Simulation summary

non-crystalline HfO2 with 6.7 surface OH groups per square nanometer, reaction [C4H11O3P]* + Ru(tmm)(CO)3 → [C4H11O3P]Ru(tmm)(CO)2* + CO (Ru(tmm)(CO)3 = tricarbonyl(trimethylenemethane)ruthenium) at a full inhibitor layer of butylphosphonic acid (bound by BuPO3H2 + OH* → PC4H10O3* + H2O; 3.3 per nm²), A = 1.19 nm², P = 10 Pa; transition-state theory on r2SCAN+rVV10 (remark: not checked against measurements; one patch of a glass that a learned potential made; with estimated vibrations); log10 of the net rate per site in s⁻¹ at 150 °C, for this reaction in the absence of competing ones -21.9; log10 of the net rate per site in s⁻¹ at 250 °C, for this reaction in the absence of competing ones -17.8; log10 of the net rate per site in s⁻¹ at 350 °C, for this reaction in the absence of competing ones -15.0
non-crystalline Al2O3 with 7.2 surface OH groups per square nanometer, reaction O-H* + Mo(MeCp)(CO)2(NO) → O-Mo(CO)2(NO)* + MeCpH (Mo(MeCp)(CO)2(NO) = dicarbonyl(methylcyclopentadienyl)(nitrosyl)molybdenum) at a full inhibitor layer of acetic acid (bound by AcOH + OH* → C2H3O2* + H2O; 5.4 per nm²), less one molecule per cell,, A = 1.11 nm², P = 10 Pa; transition-state theory on rev-vdW-DF2//r2SCAN+rVV10 (remark: not checked against measurements; a higher saddle may lie on the way; an unconfirmed saddle; one patch of a glass that a learned potential made; the reference layer relaxed to a lower form; the slab has a lower form; with estimated vibrations); log10 of the net rate per site in s⁻¹ at 150 °C, for this reaction in the absence of competing ones -27.7; log10 of the net rate per site in s⁻¹ at 250 °C, for this reaction in the absence of competing ones -22.8; log10 of the net rate per site in s⁻¹ at 350 °C, for this reaction in the absence of competing ones -19.5
amorphous SiO2 with 4.1 OH per nm², reaction O-H* + Ru(C6H6)(chd) → O-Ru(C6H6)(chd·H)* (Ru(C6H6)(chd) = (benzene)(1,3-cyclohexadiene)ruthenium) at a full inhibitor layer of bis(dimethylamino)dimethylsilane (bound by SiMe2(NMe2)2 + H* → SiC4H12N* + C2H7N; 2.1 per nm²), less one molecule per cell,, 1.45 nm² cell, gas at 10 Pa; transition-state theory on HSE06-D3(BJ)//r2SCAN+rVV10 (remark: not checked against measurements; from a constrained structure, not a true saddle; one patch of a glass that a learned potential made; the product can fall back, so it assumes a further step that takes 1 s; the reference layer relaxed to a lower form; the slab has a lower form; with estimated vibrations); log10 of the net rate per site in s⁻¹ at 150 °C, for this reaction in the absence of competing ones -15.6; log10 of the net rate per site in s⁻¹ at 250 °C, for this reaction in the absence of competing ones -13.7; log10 of the net rate per site in s⁻¹ at 350 °C, for this reaction in the absence of competing ones -13.9
a-Si3N4 with an areal density of 4.3 per nm² for NH2 and 4.3 per nm² for NH, reaction N-H* + HfCp(NMe2)3 → N-Hf(C5H5)(NMe2)2* + HNMe2 (HfCp(NMe2)3 = (cyclopentadienyl)tris(dimethylamido)hafnium) at a full inhibitor layer of methanesulfonic acid (bound by MeSO3H + NH2* → CH3SO3* + NH3; 3.4 per nm²), A = 1.16 nm², P = 10 Pa; transition-state theory on ωB97M-V//r2SCAN+rVV10 (remark: not checked against measurements; a spectator ligand has slipped on or left its metal; from a constrained structure, not a true saddle; its edge-sharing tetrahedra may be unusually reactive; one patch of a glass that a learned potential made; the slab has a lower form; with estimated vibrations); log10 of the net rate per site in s⁻¹ at 150 °C, for this reaction in the absence of competing ones -22.1; log10 of the net rate per site in s⁻¹ at 250 °C, for this reaction in the absence of competing ones -18.7; log10 of the net rate per site in s⁻¹ at 350 °C, for this reaction in the absence of competing ones -16.3
bare Ru(0001), reaction AlCl3 → AlCl2* + Cl*, 1.01 nm² cell, gas at 10 Pa; transition-state theory on optB88-vdW//r2SCAN+rVV10 (remark: r2SCAN+rVV10 missed its lab check on sticking probabilities; the product can fall back, so it assumes a further step that takes 1 s); log10 of the net rate per site in s⁻¹ at 150 °C, for this reaction in the absence of competing ones 2.3; log10 of the net rate per site in s⁻¹ at 250 °C, for this reaction in the absence of competing ones 1.9; log10 of the net rate per site in s⁻¹ at 350 °C, for this reaction in the absence of competing ones 1.6; log10 of the net rate per site in s⁻¹ at 450 °C, for this reaction in the absence of competing ones 1.3
clean Cu(111), reaction MoCl5 → MoCl5* (between the inhibitors) at a full inhibitor layer of butanethiol (bound by BuSH → C4H9S* + ½ H2; 6.1 per nm²), less one molecule per cell,, A = 1.48 nm², P = 10 Pa; transition-state theory on rev-vdW-DF2//r2SCAN+rVV10 (remark: not checked against measurements; each molecule is taken to wait as the bound ion; from a constrained structure, not a true saddle; the adsorbed precursor is ionized, so this holds only at about one per cell; the product can fall back, so it assumes a further step that takes 1 s; the top may be a constrained point on the way into the layer; with estimated vibrations); log10 of the net rate per site in s⁻¹ at 250 °C, for this reaction in the absence of competing ones -4.8; log10 of the net rate per site in s⁻¹ at 400 °C, for this reaction in the absence of competing ones -6.7; log10 of the net rate per site in s⁻¹ at 550 °C, for this reaction in the absence of competing ones -7.9
clean W(110), reaction [C8H17O3P]H* + HfCp(NMe2)3 → [C8H17O3P]Hf(C5H5)(NMe2)2* + HNMe2 (HfCp(NMe2)3 = (cyclopentadienyl)tris(dimethylamido)hafnium) at a full inhibitor layer of octylphosphonic acid (bound by OctPO3H2 → PC8H18O3* + ½ H2; 5.4 per nm²), less one molecule per cell,, A = 1.48 nm², P = 10 Pa; transition-state theory on optB88-vdW//r2SCAN+rVV10 (remark: not checked against measurements; from a constrained structure, not a true saddle; the final products' energy is unknown; the reference layer relaxed to a lower form; with estimated vibrations); log10 of the net rate per site in s⁻¹ at 150 °C, for this reaction in the absence of competing ones -84.3; log10 of the net rate per site in s⁻¹ at 250 °C, for this reaction in the absence of competing ones -69.6; log10 of the net rate per site in s⁻¹ at 350 °C, for this reaction in the absence of competing ones -59.5